Calculated properties

orthorhombic Al₄Rh₃W (Pmmm); SevenNet-l3i5 (machine-learned potential) (remark: without LO-TO splitting); highest Γ-point phonon frequency: 366 cm^-1